Computed values

monoclinic SnWO5 in #6, +4.5% shear, axes [001] and [010]; DFT-PBEsol (remark: doubtful: the cells may differ in a second way, such as a distortion that only some of them made, so their differences needn't come from the stated change); mean distance to the nearest neighbour 1.886 Å